Calculated properties

DD-r2SCAN predicts that the Ge_Al–O_N center in 2H-aluminium nitride (in its lowest form at each charge) (remark: not checked against measurements) has a (2-/0) transition level above the valence band of 5.96 eV, a pressure coefficient of the (0/-2) transition level relative to the valence band maximum of 25 meV/GPa and a pressure derivative of the (0/-2) level depth below the conduction-band minimum of 19 meV/GPa. optB88-vdW//r2SCAN+rVV10 gives the reaction NH2* + benzaldehyde → N=C7H6* + H2O on amorphous Si3N4 with surface densities of 4.3 NH2 and 4.3 NH per nm² (1.16 nm² cell) (remark: r2SCAN+rVV10 missed its lab check on barriers; its edge-sharing tetrahedra may be unusually reactive; one patch of a glass that a learned potential made; the saddle may be that of another motion; the slab has a lower form) a ΔE‡ (from the adsorbed state) of 1.64 eV and an ETS relative to the separated reactants of 0.75 eV. ωB97M(2)//PBE0-D3(BJ) predicts that the gas-phase reaction GeF4(PH3) → GeF4 + PH3 (remark: not checked against measurements) has a bond dissociation energy at 298 K (as an enthalpy) of 5.7 kJ/mol. r2SCAN+rVV10 gives the reaction Si-N + H2O → Si-OH + H-N of one molecule with one Si-N bond in hydrogenated amorphous silicon carbonitride (SiCN:H) with 21% H (modelled as Si46N32C26H28) (at one 1.81 Å bond picked as typical, with the attacked Si bonded to 3 N and 1 C, and the leaving N to 3 Si at angles of 113° and 121° to the bond) (remark: not checked against measurements; the glass is a bond-switching model; other bonds change too; this glass's gap and easiest reactions may be those of defects) a relative energy ΔE of the reactant complex (free gas + empty glass = 0) of -0.38 eV. rev-vdW-DF2 gives c-[C(CHCH2)CHCHCHCH]* + O* → c-[C(CHCH)CHCHCHCH]* + OH* on Ni(111) a C-H separation at the saddle point for the dissociating bond of 1.44 Å, a TS H···O distance (bond formation) of 1.27 Å, a magnitude of the TS imaginary frequency with the slab atoms held fixed of 1561 cm^-1, a transition-state net Bader charge of the adsorbate of -1.31 e and a ΔZPE‡ (forward) of -0.15 eV. r2SCAN + T-matrix and Boltzmann transport predicts that Li on In's site in zinc-blende InAs in F-43m (charge -2, no free-carrier scattering, 1e20 defects/cm³) (remark: this method missed its lab check on dopants that give free carriers; the defect's scattering is probably a little low; the change in the bonds probably reaches beyond the atoms calculated; the host's gap nearly or wholly closes in this functional) has a lattice contribution to the thermal conductivity at 200 K of 17.2 W/mK, a lattice contribution to the thermal conductivity at 400 K of 9.98 W/mK and a lattice contribution to the thermal conductivity at 600 K of 6.95 W/mK. HSE06 hybrid DFT gives missing oxygen atom in amorphous In-Ga-Zn oxide with In, Ga and Zn in the atomic ratio 1:3:6 (154-atom sample no. 2, Fermi level at the conduction band minimum, against ½O2) (remark: a learned potential made the glass; not checked against measurements) a lowest defect formation energy over all sites, charge state 0 of 2.63 eV. ωB97M-V/SMD//B3LYP-D4 predicts that aqueous-phase Si–N bond cleavage by H2O in the silicon nitride model cluster Si(NH2)3-NHSiH3 (3 further explicit waters, in pure water, associative path) (remark: this method missed its lab check; in ωB97M-V/SMD it lies below a neighboring minimum, so is no barrier from that side) has a ΔG(TS3, H transfer) vs. separated reactants at 25 °C of 27.9 kJ/mol.